Simulation summary

hydroxylated monoclinic ZrO2(-111), with 4.5 bridging OH per nm², reaction C4H9S* + H2 → BuSH + H* at a full inhibitor layer of butanethiol (bound by BuSH + OH* → C4H9S* + H2O; 3.0 per nm²), 1.33 nm² cell / r2SCAN+rVV10 (remark: the reference surface relaxed to a lower form; the surface rearranged as it relaxed) / d_TS(H–S) of the bond formed in the reaction: 1.37 Å / d_TS(H–Zr) of the bond formed in the reaction: 1.94 Å / H-H separation in the transition state, bond broken in the reaction: 1.75 Å / shorter of the two scissile sulfur–zirconium bond distances at the transition state: 2.88 Å / sulfur–zirconium distance in the transition state for the longer of the two such bonds broken in the reaction: 4.37 Å / lower bound on the imaginary frequency of the transition state: 109 1/cm
WC (tungsten carbide) (space group P-6m2, hexagonal), free-standing 1.54 nm diameter [2-1-10] nanowire, longitudinal transport at 300 K, one 52-atom W26C26 unit per period / PBEsol on rescaled r2SCAN geometries (remark: not checked against measurements; functionals differ widely on its moments; its moments gain little, and may vanish with more k-points; the k-mesh may miscount a channel) / ballistic conductance for a Fermi level shift of -0.2 eV: 13.1 G₀ / ballistic conductance for a Fermi level shift of -0.1 eV: 12.9 G₀ / ballistic conductance for a Fermi level shift of +0.1 eV: 12.6 G₀ / ballistic conductance for a Fermi level shift of +0.2 eV: 15.0 G₀
amorphous InGaZnO4 (cooled at 270 K/ps), O atom (bonded to 2 Ga and 2 Zn; 3.41 Å from the defect) at interstitial H (charge +1; as a hydroxyl; nearest metals Ga at 2.5 Å, Zn at 2.5 Å, Ga at 2.7 Å, Ga at 3.4 Å and In at 3.4 Å) / LAK on r2SCAN geometries (remark: such values missed their lab check; a learned potential made the glass) / C_Q(¹⁷O): -1.81 MHz
elementary step COH* → OH* + C* on the Si termination of C49-TiSi2(021) in the a < c < b cell setting / rev-vdW-DF2 (remark: this method missed its lab check) / activation barrier relative to the adsorbed reactant: 0.22 eV
gas-phase reaction ZnMe(Me-amd) → Zn(Me-amd) + Me, Me-amd: N,N'-dimethylacetamidinato / PBE0-D3(BJ) / Zn-C internuclear distance to the outgoing ligand in the undissociated reactant: 1.934 Å / Σ(Wiberg-Mayer bond orders) to the leaving ligand: 0.62 / inverse compliance constant of the breaking bond: 224 N/m / net charge on the dissociating ligand in the undissociated reactant from Bader analysis: -0.40 e / electronic bond dissociation energy without fragment relaxation: 348 kJ/mol
reaction of [Ti(OH)4(H2O)2] with C2H5NO2 in water to give [Ti(C2H4NO2)(OH)3(H2O)] and 2 H2O, ligand, in any protonation state: glycinate / DLPNO-CCSD(T)/CBS//B3LYP-D4 plus ωB97M-V/SMD solvation with no outer waters (remark: not checked against measurements, and ωB97M-V/SMD's mean absolute error on binding constants is 8.1 log units) / decimal logarithm of the equilibrium constant K at 25 °C: 9.7
bare Mo(110) versus methylated amorphous SiO2 (SiOCH model) with 2.8 Si-CH3 per nm² and 1.4 OH per nm², initial uptake of bis(ethylcyclopentadienyl)ruthenium after the inhibitor acetylacetone (enol) (100 Pa; a full layer wherever it stays), P_prec = 10 Pa / transition-state theory on optB88-vdW//r2SCAN+rVV10 (no better than guessing on published processes) (remark: r2SCAN+rVV10 missed its lab check on sticking probabilities; first steps on ideal surfaces, not a film's selectivity; one patch of a glass that a learned potential made; the limits are for a further step that takes 1 s or no time; the slab may have a lower form; this approach missed its lab check on selectivity; uptake on Mo(110) may be too high; uptake on SiOCH may be too high) / lower limit of the common logarithm of the Mo(110)-to-SiOCH uptake-rate ratio at 150 °C: -10.9 / upper limit of the log10 uptake-rate ratio Mo(110)/SiOCH at 150 °C: -7.2
rutile TiO2 with 2 Y_Ti and 1 V_O per 8-f.u. cell, (101) film with in-plane lattice fixed to MoO2, most favorable arrangement found, P1 symmetry, in the ideal rutile frame, one domain, fixed-cell response at 0 K / LDA (remark: the same calculation in r2SCAN+rVV10 missed its lab check; undoped rutile TiO2 comes out much too soft) / lowest eigenvalue of ε(0): 13.9 / intermediate principal component of the diagonalized static dielectric tensor: 38.6 / max. principal static k-value: 42.8
asymmetric 54.0° grain boundary (-2 -11 8)/(-4 -1 2) (Σ63) in bcc Mo / r²SCAN / excess volume per unit interface area: 0.21 Å / shortest Mo–Mo interatomic distance: 2.42 Å
Re on Zr's site in free-standing monolayer ZrNCl (β) / dielectric-dependent range-separated hybrid r2SCAN (remark: depends on the cell's size; such values missed their lab check) / donor level (+/0) above E_v: 2.89 eV / donor level (+/0) below E_c: 0.99 eV / CTL (+1/0) w.r.t. vacuum: -5.08 eV / acceptor level (0/-) above E_v: 3.47 eV / acceptor level (0/-) below E_c: 0.41 eV / CTL (0/-1) w.r.t. vacuum: -4.50 eV
aqueous wet-etch step in which two HF together break the Si-Ge bond of the SiGe model SiH2(GeH3)-GeH3, 3 additional explicit water molecules, 1 M preassociated etchant, direct pathway without adduct formation / r2SCAN-D4/SMD//B3LYP-D4 (remark: this method missed its lab check; ωB97M-V's barriers for Ge and SiGe are far above those from measured etch rates) / free energy of activation ΔG_act (25 °C, max. rise from reactants or any prior minimum): 106.8 kJ/mol / log10 of the per-bond transition state theory rate in s⁻¹ at 25 °C with 1 M preformed etchant complex: -5.9
Y-doped rocksalt Al0.75Sc0.25N with 2.08% of the cation sites substituted, fully relaxed, single Al35Sc12YN48 SQS / PBEsol (remark: not checked against measurements) / lattice constant a: 4.194 Å
clean (111) surface of copper, reaction TiBr4 → TiBr3* + Br*, supercell area 0.88 nm², p_gas = 10 Pa / transition-state theory on rev-vdW-DF2//r2SCAN+rVV10 (remark: this method missed its lab check on sticking probabilities; a lower path may exist; a structure isn't fully relaxed; the product can fall back, so it assumes a further step that takes 1 s) / log10(r_net / s⁻¹) per site at 150 °C, competing reactions neglected: 0.9 / log10(r_net / s⁻¹) per site at 250 °C, competing reactions neglected: -0.4 / log10(r_net / s⁻¹) per site at 350 °C, competing reactions neglected: -2.3 / log10(r_net / s⁻¹) per site at 450 °C, competing reactions neglected: -3.7
In-Zn-O in the amorphous phase (In:Zn at. ratio 2:1), O atom (neighbours In at 2.08 Å (which has 6 O), In at 2.10 Å (5 O), In at 2.14 Å (5 O); 2.88 Å from the defect) at an O vacancy (charge 0; the missing O was bonded to 3 In; nearest metals In at 1.6 Å, In at 2.0 Å, In at 2.3 Å, In at 3.6 Å and In at 3.6 Å) / LAK on r2SCAN geometries (remark: such values missed their lab check; a learned potential made the glass; it may ionize in a larger cell) / C_Q(¹⁷O): 5.24 MHz / quadrupolar asymmetry parameter η_Q: 0.38
AlCl3 on the (0001) face of low-quartz SiO2 bearing 9.7 geminal silanol groups per nm², undissociated, 0.70 molecules/nm² / ωB97M-V//r2SCAN+rVV10 (remark: the same calculation in r2SCAN+rVV10 missed its lab check) / ΔE_ads relative to ½ Al2Cl6(g): -0.95 eV
aqueous cleavage of the Ga-O bond of Ga(OH)2(H2O)-OGa(OH)2(H2O) (a cluster model of Ga2O3) by oxalic acid, explicit solvation by 3 further H2O, 1 mol dm⁻³ etchant, mechanism in which the metal first coordinates the new ligand / r2SCAN-D4/SMD//B3LYP-D4 (remark: this method missed its lab check; no saddle was found, so a constrained structure stands in for it; includes the metal's uptake of water; the metal may hold too few waters; forms with a further bridge, which can be much lower, were left out) / Gibbs free energy change ΔG on going from the separated reactants to the second TS (Ga–O bond formation) at 25 °C: -16.1 kJ/mol